Within our DFT code (PBEsol), Si: the Si(001) surface with 1 N, 2 O and 2 H added, structure 2b728a is found to have a net change in energy since the start of -4.00 eV.
Within r²SCAN, calcium zirconium borate (space group R-3, No. 148) is found to have a calculated electronic band gap of 5.0 eV.
Within band alignment in DD-RSH-CAM (as a correction to r2SCAN+rVV10), Sn2GeS6(0001) (space group P-31m, No. 162) (against: Si) is found to have a barrier for electrons from silicon by DD-RSH-CAM of -0.66 eV, a barrier for holes from silicon by DD-RSH-CAM of 1.98 eV and a limiting barrier from silicon by DD-RSH-CAM of -0.66 eV.
BP (dopant: Be, doping density: 10^20.35/cm³, growth: 1100 °C at anion share 0.45) was studied in VASP (PBEsol with hybrid band edges) (remark: in holes, at the solubility limit), where its log10 of the maximum achievable doping in cm⁻³ equals 18.71.